Simulation summary

| formula | case | method | remark | nearest Si neighbor distance of the Ti solute [Å] | nearest Ni neighbor distance of the Ti solute [Å] | Bader charge of the Ti solute [e] | Voronoi polyhedral volume of the Ti solute atom [Å³] |
|---|---|---|---|---|---|---|---|
| Ti replacing Ni at the Σ3 (111)[1-10] symmetrical tilt grain boundary in C1 NiSi2 | most favorable segregation site, 1 solute per 0.88 nm² | r2SCAN meta-GGA | a lower, rearranged form isn't counted | 2.48 | 2.83 | 1.28 | 16.9 |